Calculated properties

The 197Au nuclear gamma resonance (NGR) spectrum of Zr-Co-Au compound Zr3Co2Au3 (P-62m) was studied in r²SCAN, where its electric quadrupole splitting at the gold nucleus equals 3.49 mm/s, its principal component of the electric field gradient at the gold site equals 32.6 ×10²¹ V/m² and its η of the EFG at Au equals 0.23.

Within r²SCAN, the 197Au Mössbauer spectrum of Ba2CuAu6Ga (R-3m) is found to have an electric quadrupole splitting at the gold nucleus of -3.02 mm/s, a principal component of the electric field gradient at the gold site of -28.0 ×10²¹ V/m² and a η of the EFG at Au of 0.30.

Within r²SCAN+rVV10, the 197Au nuclear gamma resonance (NGR) spectrum of C15H19AuClN3O (P2_1) is found to have an electric quadrupole splitting at the gold nucleus of -7.04 mm/s, a principal component of the electric field gradient at the gold site of -66.4 ×10²¹ V/m² and a η of the EFG at Au of 0.02.

Within r²SCAN, the 197Au Mössbauer spectrum of Zr3RhAu2Zn3 (P-62m) is found to have an electric quadrupole splitting at the gold nucleus of 3.31 mm/s, a principal component of the electric field gradient at the gold site of 31.2 ×10²¹ V/m² and a η of the EFG at Au of 0.00.

The 197Au nuclear gamma resonance (NGR) spectrum of Au2Cu2ZrMg2Sc (P-4m2) was studied in r²SCAN, where its electric quadrupole splitting at the gold nucleus equals -0.42 mm/s, its principal component of the electric field gradient at the gold site equals -3.75 ×10²¹ V/m² and its η of the EFG at Au equals 0.56.

The 193Ir Mössbauer spectrum of Mg2Ir2B (Cmmm) was studied in r²SCAN, where its electric quadrupole splitting at the iridium nucleus equals 3.78 mm/s, its principal component of the electric field gradient at the iridium site equals 22.4 ×10²¹ V/m² and its η of the EFG at Ir equals 0.78.

The 193Ir nuclear gamma resonance (NGR) spectrum of La-Ir-Ga compound La2IrGa7 (P-4m2) was studied in r²SCAN, where its electric quadrupole splitting at the iridium nucleus equals -2.33 mm/s, its principal component of the electric field gradient at the iridium site equals -15.1 ×10²¹ V/m² and its η of the EFG at Ir equals 0.00.

The 197Au nuclear gamma resonance (NGR) spectrum of Ba-Pt-Au-Sn compound Ba2Pt4AuSn3 (P-4m2) was studied in r²SCAN, where its electric quadrupole splitting at the gold nucleus equals 0.91 mm/s, its principal component of the electric field gradient at the gold site equals 8.62 ×10²¹ V/m² and its η of the EFG at Au equals 0.00.

The 193Ir Mössbauer spectrum of MgIrGe (P-62m) was studied in r²SCAN, where its electric quadrupole splitting at the iridium nucleus equals 3.19 mm/s, its principal component of the electric field gradient at the iridium site equals 20.7 ×10²¹ V/m² and its η of the EFG at Ir equals 0.01.

The 197Au nuclear gamma resonance (NGR) spectrum of AuYSrSe2S (Cmcm) was studied in r²SCAN, where its electric quadrupole splitting at the gold nucleus equals 0.74 mm/s, its principal component of the electric field gradient at the gold site equals 6.11 ×10²¹ V/m² and its η of the EFG at Au equals 0.93.

The 197Au nuclear gamma resonance (NGR) spectrum of Y-Ni-Au-In compound Y3Ni2AuIn3 (P-62m) was studied in r²SCAN, where its electric quadrupole splitting at the gold nucleus equals 1.41 mm/s, its principal component of the electric field gradient at the gold site equals 13.3 ×10²¹ V/m² and its η of the EFG at Au equals 0.00.

The 193Ir Mössbauer spectrum of SrIrAl6 (P4/mmm) was studied in r²SCAN, where its electric quadrupole splitting at the iridium nucleus equals 1.33 mm/s, its principal component of the electric field gradient at the iridium site equals 8.60 ×10²¹ V/m² and its η of the EFG at Ir equals 0.00.

The 197Au nuclear gamma resonance (NGR) spectrum of Rh-Au-In compound RhAuIn2 (P4/mmm) was studied in r²SCAN, where its electric quadrupole splitting at the gold nucleus equals 0.52 mm/s, its principal component of the electric field gradient at the gold site equals 4.89 ×10²¹ V/m² and its η of the EFG at Au equals 0.00.

The 193Ir nuclear gamma resonance (NGR) spectrum of La-Ir-Pd compound LaIrPd (Imma) was studied in r²SCAN, where its electric quadrupole splitting at the iridium nucleus equals -3.55 mm/s, its principal component of the electric field gradient at the iridium site equals -22.9 ×10²¹ V/m² and its η of the EFG at Ir equals 0.17.

The 193Ir nuclear gamma resonance (NGR) spectrum of Na2YIrO6 (sodium yttrium iridium oxide) (P2_1/c) was studied in r²SCAN, where its electric quadrupole splitting at the iridium nucleus equals -1.12 mm/s, its principal component of the electric field gradient at the iridium site equals -6.35 ×10²¹ V/m² and its η of the EFG at Ir equals 0.97.

The 197Au nuclear gamma resonance (NGR) spectrum of NiAuS2 (nickel gold sulfide) (R-3m) was studied in r²SCAN, where its electric quadrupole splitting at the gold nucleus equals -4.81 mm/s, its principal component of the electric field gradient at the gold site equals -45.3 ×10²¹ V/m² and its η of the EFG at Au equals 0.00.

The 193Ir Mössbauer spectrum of ZrIr4Ga3 (P4/mmm) was studied in r²SCAN, where its electric quadrupole splitting at the iridium nucleus equals 1.71 mm/s, its principal component of the electric field gradient at the iridium site equals 10.6 ×10²¹ V/m² and its η of the EFG at Ir equals 0.55.

Within r²SCAN+rVV10, the 197Au nuclear gamma resonance (NGR) spectrum of SrAuSb (strontium gold antimonide) (P6_3/mmc) is found to have an electric quadrupole splitting at the gold nucleus of 4.22 mm/s, a principal component of the electric field gradient at the gold site of 39.8 ×10²¹ V/m² and a η of the EFG at Au of 0.00.

Within r²SCAN, the 193Ir nuclear gamma resonance (NGR) spectrum of ScIr2B2 (scandium iridium boride) (I4/mmm) is found to have an electric quadrupole splitting at the iridium nucleus of 3.99 mm/s, a principal component of the electric field gradient at the iridium site of 25.9 ×10²¹ V/m² and a η of the EFG at Ir of 0.00.

Within r²SCAN, the 197Au nuclear gamma resonance (NGR) spectrum of Pt-Au-Zn compound PtAu6Zn10 (P-31m) is found to have an electric quadrupole splitting at the gold nucleus of -1.27 mm/s, a principal component of the electric field gradient at the gold site of -11.7 ×10²¹ V/m² and a η of the EFG at Au of 0.38.

The 193Ir nuclear gamma resonance (NGR) spectrum of K2IrAgH6 (potassium iridium silver hydride) (P-3m1) was studied in r²SCAN, where its electric quadrupole splitting at the iridium nucleus equals 1.53 mm/s, its principal component of the electric field gradient at the iridium site equals 9.91 ×10²¹ V/m² and its η of the EFG at Ir equals 0.00.

Within r²SCAN+rVV10, the 197Au Mössbauer spectrum of Ag2HgAuI6 (P1) is found to have an electric quadrupole splitting at the gold nucleus of -1.56 mm/s, a principal component of the electric field gradient at the gold site of -13.8 ×10²¹ V/m² and a η of the EFG at Au of 0.66.

The 197Au nuclear gamma resonance (NGR) spectrum of Ba-Mg-Au compound BaMg4Au (Pmma) was studied in r²SCAN, where its electric quadrupole splitting at the gold nucleus equals 0.81 mm/s, its principal component of the electric field gradient at the gold site equals 7.39 ×10²¹ V/m² and its η of the EFG at Au equals 0.42.

The 193Ir nuclear gamma resonance (NGR) spectrum of BiIrCl6 (bismuth iridium chloride) (C2) was studied in r²SCAN+rVV10, where its electric quadrupole splitting at the iridium nucleus equals -0.36 mm/s, its principal component of the electric field gradient at the iridium site equals -2.09 ×10²¹ V/m² and its η of the EFG at Ir equals 0.80.